Simulation summary

crystal; space group; system; functional; electronic density of states near the Fermi level (within about 0.4 eV) [states/eV per atom]; total spin moment per cell [Bohr magnetons]; largest atomic spin magnetic moment [Bohr magnetons]
D019 MoCo3; P63/mmc; substitutional lead on the cobalt site, 1 in 18; GGA-PBEsol; 1.028; 0.000; 0.000